DFT results

* HfReS2Te2 (Imm2, orthorhombic): PBE a-axis lattice constant 6.893 angstrom, cell length b 8.157 angstrom, c 10.70 angstrom, density 7.554 g cm⁻³, average distance from each atom to its closest neighbor 2.547 angstrom, shortest interatomic distance d_min 2.396 angstrom
* CrCuInRu(110) (P4mm, tetragonal), 6.8 Å film: PBEsol (remark: not the ground state; doubtful) electronic DOS in a window of about ±0.2 eV centered on the Fermi energy 1.048 states/eV per atom, electron spin polarization in an energy window around EF 47.64 %, largest local magnetic moment (spin contribution) 3.002 μ_B